Pb3ZrTi2O9 (P4mm), -1.5% biaxial strain in the (001) plane | PBEsol | strain normal to the (001) plane 3.522 %
CuIn₂SnO₆ (#187), under biaxial strain of +1% in the (0001) plane | r2SCAN | lattice constant a 3.573 Å | lattice constant c 11.46 Å | density 6.655 g/cm³ | mean distance to the nearest neighbour 2.014 Å | shortest distance from O to its first shell of neighbours 1.916 Å | longest distance from O to its first shell of neighbours 2.063 Å
ordered Cd₀.₅Zn₀.₅S (#156) | PBE | hole mass (harmonic mean over directions) 0.398 m_e
CsTi₂P₂ (#139), fixed CsMn₂P₂ cell | PBE | density of states within about 0.2 eV of the Fermi level 0.825 states/eV per atom
Ga₆P₃As₂Sb (#8), under biaxial strain of -1% in the (010) plane | BLYP+D3 (remark: doubtful: the gap is so narrow that the bands may be crossed or inverted) | computed band gap 0.12 eV
SnWSe₄ (#10) | vdW-DF | density of states within about 0.2 eV of the Fermi level 0.341 states/eV per atom
Ti₄TaNb₂Al₉ (#47) | PBEsol | density of states within about 0.4 eV of the Fermi level 0.598 states/eV per atom
PbSnO₂Se (#123) | PBEsol | volume 18.1 Å³ per atom
MgCu₂S₂ (#115) | r2SCAN | energy of formation -0.70 eV per atom
Fe₂AlO₄ spinel (#227), under +3.6% shear between [001] and [110] | MACE-MPA-0 (machine-learned potential) | energy relative to the unstrained cell -2.983 meV/atom | shear stress 1.149 GPa
CaCu2S2 (I4/mmm) | PBEsol | computed smallest direct gap 0.975 eV
CrMoN₂ (#25) | LDA | density of states within about 0.2 eV of the Fermi level 0.591 states/eV per atom | mean Fermi velocity 3.693 10⁵ m/s
Hf₃Zr₃C₂N₂ (#6), under biaxial strain of -0.8% in the (010) plane | LDA | lattice constant a 5.573 Å | lattice constant b 3.245 Å | lattice constant c 7.928 Å | density 10.29 g/cm³ | mean distance to the nearest neighbour 2.219 Å | shortest distance from N to its first shell of neighbours 2.183 Å
GeSe2, sheet, on the lattice of HfSe2 | PW91 | electron affinity 5.83 eV
TaAsO (#14) | r2SCAN | density 9.704 g/cm³ | mean distance to the nearest neighbour 2.198 Å | lattice constant a 6.011 Å | lattice constant b 5.715 Å | lattice constant c 5.490 Å | β of the conventional cell 99.30 °
Hf2Zr3O10 (R-3m), +3% biaxial strain in the (11-20) plane, other dimensions held | PBE | mean electron mass 0.99 electron masses